beta-mercury sulfide, (110) slab, film 10.4 angstroms in thickness by DFT (PBE) => surface energy 0.2 J/m2
Ta2NbC3 (P-3m1) by DFT (PBE) => lowest optical phonon at the zone centre (negative if imaginary) 102.7 cm⁻¹
TiWSi4 (F222), Va_Ti^{0}, 36-atom simulation cell by DFT (PBEsol) => mean outward shift of the defect site's first shell of neighbours -0.049 Å, largest shift of a host atom 0.154 Å
Bi2Sb2SeTe5 (Pm), 2D form, 2-layer stack by HSE06@PBE => computed smallest direct gap 0.775 eV